DFT results

CMoNNb in P3m1, #156 was studied in DFT-PBE, where its density of states within about 0.4 eV of the Fermi level equals 0.368 states/eV per atom.